Relaxed structures from a DFT study of these cases:
- an O vacancy with added F near the interface of amorphous HfO2 on amorphous SiO2
- an O vacancy near the interface of amorphous HfO2 on amorphous SiO2

They can include metastable forms and reference structures, such as a clean host or a free molecule. Learned potentials proposed many of the starting structures, and made any amorphous part.

A periodic cell (Hf40O149Si35, charge +2), relaxed in r2SCAN:
224
Lattice="11 0 0 0 11 0 0 0 24.3671" pbc="T T T"
O 6.941 3.671 0.108
Si 7.934 2.374 0.186
Hf 8.012 7.335 0.155
Hf 3.25 10.756 0.18
O 0.744 8.687 0.508
O 1.16 3.23 0.559
O 6.985 1.241 0.942
Hf 4.333 7.632 0.859
O 9.27 2.799 1.055
Hf 10.595 4.611 1.122
O 1.574 0.259 1.238
O 6.249 8.025 1.281
Hf 10.772 10.337 1.283
O 8.727 5.794 1.449
O 9.025 8.699 1.412
Hf 7.243 10.061 1.489
O 3.952 0.877 1.829
O 3.328 9.24 1.866
O 9.02 0.144 1.973
Hf 2.203 2.085 2.04
O 0.679 5.868 2.259
O 4.208 3.379 2.482
O 3.493 6.714 2.456
Hf 5.662 1.946 2.62
O 5.798 10.772 2.898
O 0.196 1.465 2.959
O 7.38 3.012 2.962
O 0.227 9.148 2.96
Hf 9.255 1.884 3.083
Hf 1.666 7.651 3.139
O 9.845 4.12 3.215
Hf 7.93 4.959 3.163
O 1.592 3.483 3.397
Hf 9.369 8.331 3.427
O 7.586 9.21 3.352
Hf 3.708 10.442 3.46
Hf 4.059 5.087 3.612
O 6.024 5.53 3.593
O 2.562 1.002 3.904
Hf 0.442 4.991 4.284
O 8.376 6.69 4.29
O 8.211 0.627 4.385
O 10.972 7.115 4.379
O 2.773 8.735 4.449
O 5.461 1.65 4.594
O 2.25 5.976 4.569
Hf 6.65 10.198 4.836
Hf 1.139 1.978 4.96
O 10.028 2.328 5.181
O 4.649 10.213 5.213
O 3.957 3.89 5.29
O 7.668 4.444 5.419
O 6.167 8.235 5.404
O 9.384 9.115 5.352
O 4.554 6.298 5.551
Hf 6.626 6.291 5.614
O 0.339 0.19 5.793
O 1.336 3.856 5.819
O 10.24 5.288 5.977
Hf 4.139 8.363 6.044
Hf 9.254 0.346 6.086
Hf 9.926 7.305 6.19
Hf 4.552 2.203 6.255
Hf 9.105 3.649 6.52
Hf 2.817 5.171 6.513
O 2.525 1.635 6.577
O 7.35 10.667 6.69
O 8.136 6.818 7.037
O 8.486 1.846 7.218
O 0.504 8.078 7.158
O 3.224 7.028 7.424
O 2.775 9.723 7.363
Hf 0.814 10.118 7.369
O 4.976 0.608 7.526
O 6.028 2.915 7.511
O 5.136 8.793 7.815
O 3.523 3.731 7.922
O 9.819 10.42 7.899
O 1.315 5.516 7.992
O 0.117 3.046 8.073
O 5.961 5.81 8.066
Hf 6.879 0.986 8.209
Hf 1.935 2.302 8.37
O 8.971 4.356 8.415
O 0.966 0.544 8.838
Hf 1.742 7.433 8.75
Hf 4.077 10.313 8.843
Hf 7.933 6.078 8.929
Hf 5.285 4.057 9.088
Hf 10.915 4.657 9.233
O 9.925 6.559 9.248
Hf 5.049 7.434 9.249
O 3.404 1.291 9.45
O 6.178 10.448 9.532
O 3.288 8.463 9.644
O 0.502 8.998 9.61
O 7.062 7.693 9.742
O 8.517 1.173 9.801
O 4.012 5.806 9.858
Hf 10.189 10.916 9.87
O 6.091 2.192 9.953
O 7.048 4.587 10.145
O 1.541 3.596 10.315
O 1.216 6.255 10.44
Hf 8.009 2.897 10.794
O 9.154 9.383 10.807
O 4.18 3.615 10.884
O 9.948 3.591 10.948
Hf 10.471 7.717 10.879
Hf 7.117 9.397 10.965
Hf 4.44 1.639 11.071
Hf 2.838 5.127 11.25
O 5.231 8.336 11.246
O 3.968 10.58 11.203
O 10.82 0.879 11.504
Hf 0.571 2.612 11.834
O 8.945 6.681 11.781
O 6.846 0.045 12.094
Si 4.225 9.273 12.13
O 2.613 1.955 12.289
O 0.474 7.604 12.524
O 7.227 2.516 12.571
O 2.948 8.63 12.893
O 3.443 5.769 13.014
O 7.303 8.264 12.972
Si 6.585 1.164 13.211
O 4.868 1.385 13.236
Si 8.414 7.052 13.244
O 0.714 3.716 13.446
O 5.157 9.657 13.447
Si 3.203 1.337 13.673
O 2.49 10.92 13.914
O 7.702 5.84 14.038
Si 0.135 7.502 14.083
Si 6.147 8.586 14.139
O 9.529 7.738 14.205
O 5.37 7.195 14.309
Si 2.423 9.332 14.282
Si 4.29 5.966 14.389
O 7.162 0.829 14.653
O 9.5 4.114 14.694
O 4.991 4.528 14.689
O 0.451 6.031 14.688
O 0.993 8.724 14.729
Si 0.095 4.447 14.761
O 2.939 2.251 14.946
Si 8.242 4.936 15.286
O 6.993 9.284 15.33
O 3.375 9.142 15.574
O 3.49 6.328 15.766
Si 7.543 10.762 15.813
O 7.126 3.963 15.937
Si 5.519 3.912 16.11
O 0.615 3.869 16.163
O 9.109 10.918 16.205
O 5.022 2.394 16.401
O 8.78 5.929 16.436
Si 3.468 1.958 16.47
O 3.243 0.417 16.796
O 0.278 1.311 16.891
Si 3.353 9.845 17.033
O 6.736 0.147 17.139
Si 4.208 6.236 17.237
Si 0.904 2.774 17.314
O 4.828 4.733 17.327
O 5.552 7.133 17.409
Si 9.931 0.575 17.463
O 2.514 2.756 17.48
O 4.733 9.582 17.768
Si 8.932 5.793 18.037
O 2.257 9.19 18.013
O 9.104 1.724 18.272
Si 6.097 10.218 18.279
O 3.149 6.69 18.359
O 8.903 4.257 18.474
O 10.26 6.575 18.482
O 7.02 8.938 18.631
O 10.226 10.441 18.577
O 0.26 3.169 18.739
Si 6.461 7.416 18.73
O 7.699 6.438 18.796
Si 9.683 3.01 19.09
Si 2.54 8.011 19.107
O 5.843 0.132 19.563
O 1.172 7.648 19.802
Si 10.641 7.228 19.906
O 5.684 7.114 20.104
Si 9.78 10.153 20.117
O 3.528 8.511 20.307
O 9.783 8.55 20.295
O 8.315 10.74 20.464
Si 6.901 0.471 20.723
O 9.502 2.901 20.694
O 7.053 2.066 20.802
O 10.438 6.119 21.078
O 10.825 10.896 21.118
Si 4.57 7.596 21.155
Si 8.191 2.853 21.636
O 3.766 6.318 21.732
O 7.659 4.323 22.026
O 6.239 10.96 22.098
O 5.35 8.455 22.315
Si 0.352 0.321 22.578
O 0.913 1.859 22.567
Si 10.623 6.538 22.635
O 0.98 7.483 22.585
O 5.083 4.256 22.701
O 2.49 4.12 22.777
Si 3.752 5.168 22.888
O 1.655 10.274 22.908
O 8.427 2.04 23.037
O 9.369 7.386 23.14
Si 6.085 9.697 23.055
Si 6.57 4.633 23.195
Si 1.901 2.784 23.479
Si 1.542 8.664 23.492
O 10.767 5.297 23.674
O 6.674 6.156 23.651
O 10.367 0.008 23.794
O 3.135 8.634 23.814
O 7.477 9.323 23.799
O 3.045 1.775 24.05
O 3.821 5.949 24.296
O 5.215 10.182 24.36

A periodic cell (Hf40O149Si35, charge +1, net moment 1 μB), relaxed in r2SCAN:
224
Lattice="11 0 0 0 11 0 0 0 24.3671" pbc="T T T"
O 6.946 3.691 0.093
Si 7.93 2.388 0.187
Hf 8.02 7.345 0.166
Hf 3.286 10.774 0.16
O 1.184 3.235 0.543
O 0.787 8.731 0.565
O 6.972 1.261 0.927
Hf 4.338 7.636 0.856
O 9.269 2.808 1.047
Hf 10.593 4.599 1.123
O 1.625 0.284 1.214
O 6.254 8.029 1.261
O 9.027 8.712 1.402
Hf 10.803 10.423 1.355
O 8.729 5.808 1.458
Hf 7.244 10.079 1.477
O 3.973 0.9 1.812
O 3.38 9.268 1.835
O 8.991 0.162 1.958
Hf 2.227 2.101 2.035
O 0.681 5.856 2.24
O 3.486 6.726 2.441
O 4.178 3.391 2.482
Hf 5.656 1.962 2.629
O 0.162 1.371 2.89
O 5.807 10.79 2.892
O 7.375 3.026 2.951
O 0.212 9.172 2.977
Hf 9.242 1.888 3.089
Hf 1.641 7.655 3.117
O 9.839 4.117 3.203
Hf 7.929 4.974 3.188
O 7.574 9.208 3.329
O 1.522 3.441 3.383
Hf 9.353 8.33 3.407
Hf 3.716 10.45 3.446
Hf 4.061 5.109 3.623
O 6.023 5.534 3.601
O 2.554 1.006 3.881
Hf 0.436 4.986 4.277
O 8.382 6.697 4.297
O 10.967 7.116 4.346
O 8.206 0.628 4.371
O 2.76 8.748 4.399
O 2.239 5.972 4.545
O 5.438 1.667 4.586
Hf 6.646 10.177 4.832
Hf 1.144 1.96 4.971
O 10.044 2.323 5.146
O 4.646 10.203 5.192
O 3.924 3.884 5.267
O 9.368 9.126 5.323
O 7.692 4.452 5.413
O 6.152 8.21 5.36
O 4.535 6.281 5.546
Hf 6.607 6.285 5.657
O 0.348 0.177 5.802
O 1.32 3.854 5.801
O 10.245 5.301 5.967
Hf 4.104 8.355 6.03
Hf 9.261 0.32 6.071
Hf 9.918 7.316 6.164
Hf 4.544 2.208 6.268
Hf 9.131 3.645 6.519
Hf 2.799 5.157 6.515
O 2.507 1.637 6.577
O 7.355 10.66 6.665
O 8.141 6.854 7.026
O 0.477 8.082 7.146
O 8.498 1.846 7.174
O 2.774 9.695 7.339
O 3.16 7.025 7.377
Hf 0.836 10.117 7.398
O 4.984 0.628 7.496
O 6.027 2.956 7.487
O 5.144 8.758 7.739
O 3.519 3.718 7.91
O 9.805 10.422 7.889
O 1.304 5.491 7.997
O 5.978 5.808 8.007
O 0.119 3.043 8.062
Hf 6.873 1.019 8.166
Hf 1.938 2.275 8.394
O 8.962 4.35 8.408
Hf 1.71 7.415 8.745
O 0.935 0.55 8.858
Hf 7.914 6.082 8.901
Hf 4.168 10.222 8.858
Hf 5.281 4.077 9.08
Hf 10.908 4.646 9.241
O 9.91 6.546 9.255
Hf 5.035 7.48 9.278
O 3.403 1.256 9.46
O 6.299 10.533 9.482
O 3.225 8.419 9.637
O 0.47 8.993 9.588
O 8.548 1.243 9.777
O 4.011 5.791 9.837
O 7.067 7.678 9.759
O 6.098 2.219 9.927
Hf 10.141 10.928 9.859
O 7.038 4.614 10.139
O 1.545 3.574 10.299
O 1.195 6.231 10.453
Hf 8.004 2.923 10.784
O 9.103 9.39 10.79
O 4.181 3.597 10.881
Hf 10.432 7.739 10.863
Hf 7.046 9.387 10.927
Hf 4.461 1.608 11.042
O 9.955 3.594 10.954
Hf 2.847 5.117 11.23
O 4.045 10.531 11.216
O 5.22 8.233 11.366
O 10.806 0.862 11.509
Hf 0.576 2.586 11.818
O 8.956 6.68 11.82
O 6.81 0.057 12.069
Si 4.245 9.243 12.18
O 2.613 1.923 12.27
O 0.451 7.71 12.507
O 7.224 2.523 12.564
O 2.951 8.632 12.941
O 3.453 5.775 13
O 7.319 8.288 13.009
Si 6.579 1.168 13.194
O 4.867 1.395 13.246
Si 8.417 7.073 13.27
O 0.719 3.673 13.445
O 5.16 9.67 13.502
Si 3.208 1.34 13.662
O 2.486 10.931 13.944
O 7.692 5.867 14.068
Si 0.137 7.525 14.062
O 9.537 7.741 14.24
Si 6.16 8.594 14.164
O 5.374 7.207 14.336
Si 2.42 9.344 14.313
Si 4.289 5.981 14.375
O 7.177 0.825 14.632
O 9.491 4.118 14.646
O 0.463 6.027 14.603
Si 0.087 4.45 14.719
O 4.994 4.546 14.691
O 0.997 8.718 14.761
O 2.94 2.268 14.93
Si 8.25 4.936 15.279
O 7 9.287 15.368
O 3.364 9.166 15.615
O 3.473 6.338 15.749
Si 7.54 10.778 15.812
O 7.13 3.975 15.946
O 0.579 3.909 16.15
Si 5.52 3.94 16.111
O 9.102 10.937 16.227
O 5.008 2.43 16.414
O 8.837 5.892 16.437
Si 3.453 1.994 16.457
O 3.219 0.461 16.817
O 0.268 1.347 16.888
O 6.716 0.191 17.123
Si 3.334 9.889 17.058
Si 4.198 6.275 17.215
Si 0.887 2.818 17.296
O 4.843 4.782 17.326
O 5.529 7.194 17.383
Si 9.93 0.604 17.472
O 2.497 2.811 17.454
O 4.711 9.637 17.804
Si 8.937 5.804 18.041
O 2.238 9.234 18.04
O 9.102 1.755 18.278
O 3.139 6.728 18.341
Si 6.089 10.269 18.274
O 8.869 4.286 18.541
O 10.266 6.578 18.5
O 7.011 8.986 18.617
O 10.247 10.482 18.593
O 0.25 3.217 18.724
O 7.693 6.492 18.738
Si 6.45 7.464 18.698
Si 9.682 3.036 19.104
Si 2.536 8.039 19.111
O 5.854 0.187 19.558
O 1.176 7.664 19.817
Si 10.646 7.242 19.918
O 5.685 7.141 20.074
Si 9.79 10.173 20.126
O 3.53 8.531 20.307
O 9.783 8.568 20.286
O 8.322 10.762 20.454
Si 6.915 0.502 20.72
O 9.532 2.901 20.709
O 7.075 2.095 20.799
O 10.451 6.138 21.092
Si 4.581 7.615 21.142
O 10.821 10.898 21.149
Si 8.214 2.87 21.644
O 3.783 6.331 21.714
O 7.685 4.344 22.022
O 6.254 10.979 22.088
O 5.37 8.477 22.289
Si 0.361 0.329 22.605
O 0.924 1.867 22.563
O 0.979 7.498 22.629
O 5.102 4.273 22.673
Si 10.627 6.549 22.654
O 2.504 4.13 22.752
Si 3.766 5.178 22.87
O 1.663 10.281 22.917
O 8.432 2.049 23.038
Si 6.109 9.71 23.041
O 9.37 7.398 23.14
Si 6.584 4.654 23.183
Si 1.924 2.791 23.464
Si 1.55 8.683 23.531
O 6.682 6.177 23.632
O 10.759 5.295 23.674
O 10.39 0.031 23.834
O 3.154 8.641 23.8
O 7.496 9.332 23.781
O 3.083 1.786 24.002
O 3.831 5.952 24.279
O 5.246 10.202 24.344

A periodic cell (Hf40O149Si35, charge +1, net moment 1 μB), relaxed in r2SCAN:
224
Lattice="11 0 0 0 11 0 0 0 24.3671" pbc="T T T"
O 6.936 3.689 0.109
Hf 8.008 7.36 0.144
Si 7.92 2.386 0.19
Hf 3.261 10.794 0.172
O 0.715 8.745 0.516
O 1.155 3.257 0.556
Hf 4.316 7.662 0.847
O 6.97 1.263 0.949
O 9.262 2.819 1.043
Hf 10.591 4.639 1.135
O 1.605 0.281 1.246
O 6.235 8.048 1.249
Hf 10.785 10.405 1.344
O 9.006 8.72 1.408
O 8.72 5.826 1.451
Hf 7.239 10.087 1.484
O 3.964 0.916 1.821
O 3.359 9.28 1.861
O 8.995 0.169 1.98
Hf 2.208 2.115 2.039
O 0.669 5.895 2.269
O 3.481 6.743 2.444
O 4.19 3.41 2.484
Hf 5.657 1.978 2.638
O 0.177 1.444 2.913
O 5.805 10.805 2.905
O 7.379 3.038 2.961
O 0.217 9.156 2.976
Hf 9.251 1.912 3.085
O 9.839 4.146 3.211
Hf 7.923 4.989 3.17
Hf 1.665 7.667 3.173
O 7.57 9.217 3.343
O 1.55 3.49 3.389
Hf 9.352 8.328 3.424
Hf 3.718 10.474 3.46
Hf 4.062 5.125 3.614
O 6.02 5.553 3.592
O 2.564 1.037 3.895
Hf 0.433 5.013 4.307
O 8.373 6.698 4.293
O 8.214 0.647 4.38
O 10.966 7.13 4.4
O 2.779 8.775 4.455
O 5.453 1.693 4.604
O 2.245 6.004 4.559
Hf 6.666 10.207 4.845
Hf 1.16 2.018 4.975
O 10.044 2.371 5.165
O 4.668 10.245 5.206
O 3.971 3.918 5.28
O 9.365 9.124 5.336
O 7.665 4.461 5.421
O 6.18 8.251 5.421
O 4.541 6.339 5.53
O 0.347 0.217 5.728
Hf 6.616 6.299 5.654
O 1.359 3.901 5.806
O 10.238 5.313 6.015
Hf 9.262 0.358 6.078
Hf 4.164 8.418 6.075
Hf 9.938 7.343 6.218
Hf 4.561 2.24 6.285
Hf 9.101 3.663 6.526
Hf 2.855 5.209 6.521
O 2.529 1.66 6.584
O 7.366 10.678 6.698
O 8.138 6.846 7.026
O 0.552 8.133 7.119
O 8.476 1.861 7.174
Hf 0.879 10.176 7.301
O 2.82 9.749 7.37
O 4.987 0.624 7.52
O 6.041 2.931 7.541
O 3.296 7.061 7.454
O 5.169 8.854 7.828
O 9.873 10.4 7.832
O 3.543 3.756 7.905
O 1.358 5.586 7.947
O 0.16 3.078 8.037
O 5.97 5.822 8.012
Hf 6.874 1.008 8.225
Hf 1.986 2.309 8.424
O 8.935 4.305 8.46
Hf 1.769 7.5 8.728
O 0.987 0.549 8.801
Hf 7.914 6.098 8.921
Hf 4.103 10.397 8.912
Hf 5.287 4.045 9.151
Hf 10.958 4.696 9.167
O 9.931 6.579 9.151
Hf 5.042 7.471 9.227
O 3.457 1.349 9.469
O 3.291 8.519 9.641
O 0.521 9.005 9.609
O 6.189 10.496 9.588
O 8.566 1.174 9.67
O 7.045 7.685 9.736
O 4.019 5.831 9.838
Hf 10.196 10.866 9.814
O 6.115 2.241 10.011
O 7.012 4.665 10.146
O 1.575 3.642 10.294
O 1.212 6.296 10.395
Hf 8.153 2.969 10.569
O 9.16 9.301 10.682
O 10.046 3.725 10.845
Hf 10.475 7.687 10.833
O 4.157 3.68 10.953
Hf 7.135 9.392 10.995
Hf 2.845 5.194 11.236
O 5.192 8.364 11.239
O 3.993 10.639 11.2
Hf 4.407 1.714 11.308
O 10.814 0.89 11.393
O 8.959 6.599 11.729
Hf 0.51 2.62 11.78
Si 4.234 9.344 12.146
O 7.45 10.915 12.171
O 2.491 1.915 12.327
O 8.03 2.46 12.424
O 0.45 7.612 12.512
O 5.602 1.67 12.856
O 7.304 8.172 12.91
O 2.921 8.803 12.921
Si 7.149 1.234 13.044
O 3.385 5.934 12.998
Si 8.384 6.946 13.184
O 5.278 9.743 13.355
O 0.563 3.452 13.532
Si 2.688 1.039 13.719
O 1.575 10.847 13.87
O 7.632 5.769 13.995
Si 0.089 7.337 14.048
Si 6.211 8.647 14.082
O 9.492 7.587 14.181
O 5.35 7.314 14.327
Si 2.146 9.362 14.258
Si 4.243 6.105 14.373
O 0.394 5.836 14.545
O 7.512 0.933 14.589
O 4.894 4.636 14.627
O 9.373 4.024 14.737
Si 10.967 4.291 14.773
O 0.978 8.422 14.842
O 2.624 2.007 15.005
O 7.109 9.349 15.222
Si 8.143 4.902 15.281
O 3.216 9.502 15.46
Si 7.683 10.816 15.728
O 3.473 6.469 15.773
O 7 3.959 15.911
Si 5.392 3.923 16.006
O 4.882 2.405 16.203
O 0.46 3.86 16.233
O 9.22 10.844 16.256
O 8.689 5.895 16.438
Si 3.359 1.949 16.459
O 6.796 0.18 17.021
O 0.337 1.294 16.972
Si 3.346 9.922 17.011
O 3.245 0.506 17.122
Si 4.184 6.237 17.233
O 4.715 4.705 17.257
Si 0.883 2.795 17.364
O 2.491 2.88 17.446
O 5.566 7.061 17.436
Si 9.992 0.54 17.508
O 4.806 9.544 17.524
Si 8.906 5.759 18.033
O 2.317 9.155 17.98
Si 6.135 10.209 18.113
O 9.125 1.683 18.288
O 3.155 6.66 18.395
O 8.877 4.22 18.47
O 10.248 6.53 18.474
O 7.053 8.93 18.502
O 10.295 10.423 18.635
Si 6.488 7.423 18.719
O 0.249 3.167 18.803
O 7.712 6.427 18.842
Si 9.665 2.985 19.106
Si 2.548 8.001 19.099
O 5.848 0.088 19.427
O 1.155 7.668 19.764
Si 10.636 7.208 19.889
O 5.73 7.216 20.121
Si 9.77 10.124 20.142
O 3.522 8.517 20.305
O 9.767 8.519 20.297
O 8.286 10.695 20.425
Si 6.861 0.417 20.633
O 9.455 2.869 20.705
O 7.013 2.012 20.766
O 10.469 6.115 21.082
Si 4.572 7.611 21.157
O 10.761 10.882 21.183
Si 8.128 2.808 21.622
O 3.779 6.306 21.688
O 7.599 4.284 21.995
O 6.167 10.89 21.987
O 5.308 8.424 22.376
Si 0.325 0.354 22.613
O 0.889 1.892 22.563
Si 10.627 6.565 22.635
O 0.97 7.53 22.591
O 5.058 4.259 22.726
O 2.466 4.147 22.761
Si 3.735 5.186 22.874
O 1.637 10.318 22.917
O 8.366 2.016 23.033
Si 6.07 9.699 23.038
O 9.358 7.403 23.118
Si 6.554 4.635 23.192
Si 1.884 2.812 23.473
Si 1.516 8.715 23.508
O 6.691 6.159 23.628
O 10.773 5.337 23.688
O 3.11 8.68 23.823
O 7.472 9.351 23.773
O 10.366 0.076 23.855
O 3.037 1.806 24.03
O 3.793 5.991 24.267
O 5.223 10.235 24.336

A periodic cell (Hf40O149Si35), relaxed in r2SCAN:
224
Lattice="11 0 0 0 11 0 0 0 24.3671" pbc="T T T"
O 7.017 3.681 0.103
Si 7.975 2.361 0.209
Hf 8.044 7.343 0.172
Hf 3.319 10.776 0.203
O 1.225 3.251 0.575
O 0.791 8.74 0.584
O 6.997 1.246 0.935
Hf 4.333 7.62 0.887
O 9.301 2.787 1.085
Hf 10.6 4.604 1.155
O 6.252 8.014 1.243
O 1.647 0.274 1.252
O 9.028 8.696 1.43
Hf 10.821 10.421 1.416
O 8.732 5.796 1.481
Hf 7.253 10.071 1.492
O 3.977 0.9 1.866
O 3.444 9.284 1.871
O 8.988 0.137 1.995
Hf 2.213 2.088 2.096
O 0.658 5.854 2.292
O 4.158 3.386 2.516
O 3.455 6.708 2.454
Hf 5.648 1.959 2.685
O 0.15 1.332 2.895
O 5.832 10.792 2.926
O 7.379 3.003 2.982
O 0.21 9.133 3.019
Hf 9.244 1.869 3.129
O 9.828 4.105 3.237
Hf 7.924 4.957 3.219
Hf 1.644 7.627 3.217
O 7.551 9.153 3.337
O 1.488 3.421 3.431
Hf 9.342 8.292 3.446
Hf 3.731 10.453 3.499
O 6.004 5.501 3.636
Hf 4.034 5.099 3.661
O 2.538 0.994 3.941
Hf 0.403 4.969 4.342
O 8.361 6.665 4.315
O 8.203 0.591 4.398
O 10.942 7.098 4.426
O 2.785 8.744 4.458
O 5.364 1.684 4.618
O 2.21 5.973 4.57
Hf 6.676 10.127 4.867
Hf 1.149 1.957 5.065
O 10.035 2.316 5.184
O 4.684 10.194 5.229
O 3.899 3.89 5.295
O 9.319 9.091 5.359
O 7.688 4.425 5.455
O 6.163 8.186 5.459
O 4.497 6.304 5.56
Hf 6.571 6.229 5.693
O 0.326 0.157 5.819
O 1.31 3.881 5.832
Hf 9.24 0.296 6.114
O 10.204 5.29 6.051
Hf 4.146 8.386 6.133
Hf 9.906 7.303 6.25
Hf 4.463 2.211 6.327
Hf 9.129 3.599 6.59
Hf 2.79 5.176 6.572
O 2.454 1.658 6.659
O 7.335 10.616 6.715
O 8.092 6.804 7.043
O 8.388 1.825 7.128
O 0.508 8.082 7.163
O 2.79 9.757 7.388
Hf 0.832 10.111 7.426
O 4.94 0.569 7.514
O 5.947 2.907 7.533
O 3.223 7.039 7.472
O 3.473 3.729 7.906
O 5.117 8.78 7.9
O 9.812 10.406 7.895
O 0.016 3.059 7.989
O 1.274 5.56 7.976
O 5.871 5.791 8.026
Hf 6.806 0.996 8.209
Hf 1.878 2.293 8.581
O 8.767 4.182 8.559
Hf 1.734 7.415 8.815
O 0.918 0.523 8.912
Hf 7.827 6.08 8.926
Hf 4.075 10.373 8.944
Hf 5.16 4.023 9.17
Hf 10.91 4.636 9.232
O 9.824 6.506 9.206
Hf 4.917 7.378 9.314
O 3.447 1.342 9.486
O 8.513 1.214 9.617
O 0.493 8.962 9.586
O 6.167 10.487 9.599
O 3.232 8.516 9.677
O 6.974 7.637 9.771
O 3.768 5.813 9.896
Hf 10.116 10.943 9.879
O 6.128 2.276 9.959
O 1.52 3.654 10.105
O 6.872 4.731 10.203
Hf 8.044 3.05 10.39
O 1.085 6.28 10.492
O 9.105 9.298 10.639
Hf 10.436 7.693 10.849
O 4.12 3.662 10.944
O 9.905 3.803 10.912
Hf 7.084 9.353 10.975
O 3.962 10.61 11.209
O 5.153 8.323 11.266
O 10.625 1.068 11.43
Hf 4.253 1.696 11.422
Hf 2.602 4.964 11.354
O 8.998 6.648 11.874
Si 4.193 9.318 12.146
O 7.505 10.885 12.137
O 2.621 1.952 12.409
O 8.229 2.392 12.395
Hf 10.378 2.635 12.523
O 0.344 7.942 12.554
O 5.693 1.709 12.799
Si 7.196 1.203 12.98
O 0.808 4.191 13.031
O 3.371 5.873 12.987
O 7.254 8.179 12.963
O 2.92 8.763 12.96
Si 8.409 7.053 13.297
O 5.253 9.774 13.334
Si 1.632 1.547 13.681
O 1.777 10.92 13.847
O 7.776 5.806 14.12
Si 0.042 7.665 14.099
Si 6.149 8.678 14.107
O 9.63 3.985 14.319
Si 4.253 6.062 14.317
O 9.435 7.833 14.29
Si 2.239 9.469 14.278
O 5.308 7.33 14.354
O 7.613 0.936 14.527
Si 0.23 4.601 14.501
O 5.039 4.649 14.54
O 0.355 6.178 14.635
O 2.543 2.146 14.927
O 0.976 8.678 14.915
Si 8.354 4.699 15.151
O 7.038 9.407 15.252
O 3.349 9.462 15.458
O 7.149 3.764 15.699
O 3.431 6.309 15.714
Si 7.687 10.856 15.72
Si 5.518 3.893 15.893
O 0.642 3.966 15.91
O 4.831 2.447 16.149
Si 3.274 2.006 16.338
O 9.216 10.875 16.287
O 9.113 5.374 16.399
O 0.25 1.484 16.851
O 6.82 0.318 16.994
O 3.03 0.549 16.976
Si 3.33 9.98 16.985
Si 0.866 2.977 17.171
O 5.023 4.803 17.159
Si 4.171 6.197 17.161
O 2.467 2.96 17.39
O 5.293 7.34 17.407
Si 9.992 0.665 17.485
O 4.771 9.846 17.62
O 2.376 9.058 17.908
Si 8.916 5.704 17.972
O 7.609 6.57 18.141
Si 6.154 10.397 18.131
O 9.108 1.807 18.259
O 3.076 6.468 18.322
O 0.126 3.47 18.53
O 10.184 6.531 18.51
Si 6.429 7.541 18.542
O 7.005 9.056 18.475
O 10.4 10.604 18.639
O 8.672 4.339 18.79
Si 2.593 7.879 19.007
Si 9.644 3.098 19.099
O 5.956 0.271 19.455
O 1.204 7.619 19.727
Si 10.669 7.223 19.885
O 5.912 7.143 20.028
Si 9.874 10.198 20.126
O 3.647 8.372 20.154
O 9.852 8.586 20.222
O 8.385 10.753 20.403
Si 6.981 0.497 20.666
O 9.629 2.855 20.708
O 7.163 2.083 20.816
O 10.487 6.162 21.101
Si 4.72 7.546 21.057
O 10.852 10.885 21.219
Si 8.311 2.84 21.66
O 3.94 6.257 21.65
O 7.779 4.316 22.032
O 6.298 10.928 22.003
O 5.396 8.462 22.235
O 0.956 1.878 22.607
O 1.016 7.519 22.635
Si 0.394 0.34 22.666
O 5.181 4.222 22.69
Si 10.662 6.569 22.668
O 2.574 4.118 22.765
Si 3.856 5.15 22.853
Si 6.132 9.695 23.003
O 1.701 10.294 22.961
O 8.504 2.026 23.063
Si 6.664 4.625 23.182
O 9.405 7.42 23.151
Si 1.972 2.797 23.502
O 6.752 6.156 23.6
Si 1.572 8.694 23.564
O 10.789 5.32 23.702
O 3.173 8.637 23.841
O 7.505 9.318 23.778
O 10.424 0.046 23.894
O 3.12 1.777 24.03
O 3.897 5.957 24.244
O 5.268 10.227 24.289
